Ge2SeTe (space group R3m), Br substituting for Te, 1 in 7
functional: LDA
substitutional energy: -0.16 eV

TmNi4Au (space group No. 216), substitutional Li impurity at the Au site (Li(Au)), substitution level 1/4
functional: PET-OMat-S (machine-learned potential)
substitutional energy: 0.34 eV

WMn2Si (space group No. 123), substitutional Ge impurity at the Si site (Ge(Si)), substitution level 1/8
functional: BLYP
remark: doubtful: it includes the strain energy of another functional's geometry
substitutional energy: 0.84 eV

hexagonal WSi2 (space group P6222), Sr substituting for W, 1 in 9
functional: r²SCAN
substitutional energy: 4.97 eV

WPd12 (space group No. 204), substitutional Co impurity at the Pd site (Co(Pd)), substitution level 1/24
functional: PET-OMat-S (machine-learned potential)
substitutional energy: 0.50 eV

TaW4MoN6 (space group No. 156), substitutional O impurity at the N site (O(N)) (site 2 of 6), substitution level 1/24
functional: PBEsol
substitutional energy: -1.55 eV

NaAgF6 (space group No. 148), substitutional K impurity at the Na site (K(Na)), substitution level 1/4
functional: LDA
substitutional energy: -0.44 eV

SrGa4O7 (space group C2/c), Ti substituting for Ga (site 1 of 2), 1 in 8
functional: LDA
remark: doubtful: it includes the strain energy of another functional's geometry
substitutional energy: -2.17 eV

Rb2Zn3S4 (space group No. 72), substitutional Se impurity at the S site (Se(S)), substitution level 1/16
functional: r²SCAN-L
remark: doubtful: it includes the strain energy of another functional's geometry
substitutional energy: 0.27 eV

Al7P6As (space group No. 44), substitutional Si impurity at the Al site (Si(Al)) (site 1 of 4), substitution level 1/14
functional: MS-B86bl
remark: doubtful: it includes the strain energy of another functional's geometry
substitutional energy: 2.03 eV

CrN (chromium mononitride) (space group No. 139), substitutional Mn impurity at the Cr site (Mn(Cr)), substitution level 1/16
functional: r²SCAN
substitutional energy: 0.69 eV

RhCo3Sb12 (space group No. 148), substitutional Pb impurity at the Sb site (Pb(Sb)) (next to 1 Co, 1 Rh and 2 Sb), substitution level 1/24
functional: r²SCAN+rVV10
remark: doubtful: it includes the strain energy of another functional's geometry
substitutional energy: 0.87 eV

AlBP2 (space group No. 31), substitutional Zn impurity at the Al site (Zn(Al)), substitution level 1/8
functional: HSE06
remark: doubtful: it includes the strain energy of another functional's geometry
substitutional energy: 1.12 eV

Cd5ZnS3Te3 (space group Cm), Hg substituting for Cd (site 2 of 5), 1 in 15
functional: r²SCAN
substitutional energy: 1.08 eV

TiAu2Al (space group No. 225), substitutional Ag impurity at the Au site (Ag(Au)), substitution level 1/16
functional: HSE06
substitutional energy: 0.65 eV

MoSi7C8 (space group No. 119), substitutional Bi impurity at the Si site (Bi(Si)) (site 2 of 2), substitution level 1/14
functional: r²SCAN+D3(BJ)-ATM
substitutional energy: 5.64 eV

α′-Ag3In (space group No. 221), substitutional Ge impurity at the Ag site (Ge(Ag)), substitution level 1/24
functional: r²SCAN+D3(BJ)
remark: doubtful
substitutional energy: 0.70 eV

Li2PtH6 (lithium hexahydridoplatinate(IV)) (space group No. 225), substitutional In impurity at the Pt site (In(Pt)), substitution level 1/8
functional: r²SCAN
substitutional energy: 6.24 eV

ordered Ga0.375Al0.625As (space group No. 6), substitutional Cd impurity at the Al site (Cd(Al)) (site 2 of 5), substitution level 1/10
functional: r²SCAN
substitutional energy: 1.71 eV

ordered Sn0.125Ge0.625Si0.25 (space group No. 82), substitutional Sb impurity at the Sn site (Sb(Sn)), substitution level 1/5
functional: PET-OMAD-S (machine-learned potential)
substitutional energy: 0.44 eV

Pb3SnSe2Te2 (space group No. 99), substitutional Li impurity at the Sn site (Li(Sn)), substitution level 1/4
functional: HSE06
remark: doubtful: it includes the strain energy of another functional's geometry
substitutional energy: -0.99 eV

VMn2As (space group No. 225), substitutional Ge impurity at the As site (Ge(As)), substitution level 1/8
functional: HSE06
substitutional energy: 0.21 eV

SnSiTe3 (space group No. 2), substitutional Sb impurity at the Sn site (Sb(Sn)), substitution level 1/6
functional: r²SCAN+SOC
remark: doubtful: it includes the strain energy of another functional's geometry
substitutional energy: 0.58 eV

KLiS (space group P63/mmc), Br substituting for S, 1 in 8
functional: WC
remark: doubtful: it includes the strain energy of another functional's geometry
substitutional energy: 1.16 eV

NbRhAs2 (space group No. 62), substitutional Ni impurity at the Rh site (Ni(Rh)), substitution level 1/8
functional: PBEsol
substitutional energy: 0.26 eV

NiCuIn3 (space group P3m1), Pb substituting for In (next to 3 Cu, 6 In and 2 Ni), 1 in 18
functional: PBEsol
substitutional energy: 0.78 eV

β-PbO2 (space group P42/mnm), Br substituting for O, 1 in 16
functional: mBEEF
remark: doubtful: it includes the strain energy of another functional's geometry
substitutional energy: 1.70 eV

Ag2GeTe3 (space group No. 9), substitutional Nb impurity at the Ge site (Nb(Ge)), substitution level 1/6
functional: MACE-MPA-0+D3(BJ) (machine-learned potential)
substitutional energy: -0.03 eV

1T-PtSe2 (space group P-3m1), Bi substituting for Pt, 1 in 9
functional: PET-OMAD-S (machine-learned potential)
remark: doubtful: it includes the strain energy of another functional's geometry
substitutional energy: 1.32 eV

Ag3Al (space group No. 15), substitutional Au impurity at the Ag site (Au(Ag)) (next to 8 Ag and 4 Al), substitution level 1/24
functional: HSE06
remark: doubtful: it includes the strain energy of another functional's geometry
substitutional energy: -0.42 eV

Nb5Te4 (space group I4/m), Se substituting for Te, 1 in 12
functional: PBEsol
substitutional energy: -0.64 eV

Ta6Nb2CN3 (space group No. 10), substitutional W impurity at the Nb site (W(Nb)), substitution level 1/4
functional: PET-OMAD-S (machine-learned potential)
substitutional energy: 1.05 eV